monoclinic In6S7 (001)/cubic C (111) interface; r2SCAN+rVV10 with HSE06 band edges; valence-band offset (In6S7 minus C) 1.54 eV; conduction-band offset (In6S7 minus C) -3.06 eV